the gas-phase reaction TiI(OMe)3 → Ti(OMe)3 + I by ωB97M-V//PBE0-D3(BJ) (remark: unsure, as CCSD(T) disagrees) → Gibbs energy of reaction at 700 K and 1 bar 144 kJ/mol